DFT results

At the RPBE//rev-vdW-DF2 level, NiCp(NO) adsorbed on Al/Ni-terminated NiAl(110) precovered with 2.1 CH3CH(CH2)CH3 per nm² (0.94 nm² cell) (remark: the same calculation in rev-vdW-DF2 missed its lab check on clean surfaces) shows an E$_{ads}$ (negative if bound) of -0.25 eV and a ΔE$_{ads}$ relative to the clean surface (positive = weaker adsorption) of 0.32 eV.
According to r2SCAN+rVV10//rev-vdW-DF2, AlI adsorbed on the mixed aluminum/rhodium-terminated (110) face of RhAl already covered with 6.9 chlorine atoms per square nanometer (in-plane cell area 1.01 nm²) (remark: the same calculation in rev-vdW-DF2 missed its lab check on clean surfaces; an adsorbed state may be short-lived) has an E$_{ads}$ (negative if bound) of -3.69 eV and a ΔE$_{ads}$ relative to the clean surface (positive = weaker adsorption) of -0.07 eV.
At the HSE06 on r2SCAN+rVV10 geometries level, anatase TiO2 with 1 Sc for Ti and 1 P for Ti in 16 formula units (lowest arrangement found, stress-free, space group P1) (remark: not checked against measurements) shows a calculated band gap E$_g$ of 3.66 eV.
At the PBE0-D3(BJ) on r2SCAN+rVV10 geometries level, the reaction P-O + HBr → P-Br + H-O of one molecule with one P-O bond in P-doped silica glass (PSG, atomic P/Si = 1/8, Si$_{32}$P$_4$O$_{74}$ supercell) (for one 1.6 Å P–O bond chosen for its low-energy transition state, attacked P coordinated by 4 O, leaving O by 2 P, P–O–P angle 133°) (remark: the same calculation in r2SCAN+rVV10 missed its lab check on reaction energies; the glass is a bond-switching model) shows a net reaction energy E$_{rxn}$ (reference: molecule in vacuum and empty glass matrix, negative values favorable) of 0.89 eV.